First-principles data

1. FrBiBr6 (R-3, rhombohedral): SOGGA c11 17.33 GPa, c12 5.78 GPa, c13 9.65 GPa, c33 32.60 GPa, c44 -0.58 GPa
2. SnSi3O8 (P-4): PBEsol (remark: doubtful: the cell is unstable against strain in DFT) c11 61.73 GPa, c12 -20.24 GPa, c13 17.76 GPa, c33 70.47 GPa, c44 -47.71 GPa
3. CaZn4Te5 (I-4m2, tetragonal): PBEsol (remark: doubtful: the cell is unstable against strain in DFT) c11 73.00 GPa, c12 19.76 GPa, c13 36.28 GPa, c33 67.18 GPa, c44 -39.45 GPa
4. PdV (Pm-3m): PBEsol (remark: doubtful: the cell is unstable against strain in DFT) c11 105.0 GPa, c12 200.8 GPa, c44 98.32 GPa
5. ordered NiS0.5Te0.5 (P-4m2, tetragonal): PET-OMat-S (machine-learned potential) (remark: doubtful: the cell is unstable against strain in DFT) c11 124.2 GPa, c12 80.74 GPa, c13 83.28 GPa, c33 85.77 GPa, c44 -11.23 GPa
6. Cu6BSn2 (Fm-3m): PET-OMat-S (machine-learned potential) (remark: doubtful: the cell is unstable against strain in DFT) c11 153.9 GPa, c12 78.55 GPa, c44 -54.65 GPa
7. Cu2TeF6 (R-3, rhombohedral): rVV10 c11 75.34 GPa, c12 74.65 GPa, c13 17.33 GPa, c33 22.19 GPa, c44 19.53 GPa
8. RuCuIr2 (Fm-3m, cubic): PBEsol (remark: doubtful: the cell is unstable against strain in DFT) c11 117.8 GPa, c12 368.1 GPa, c44 132.1 GPa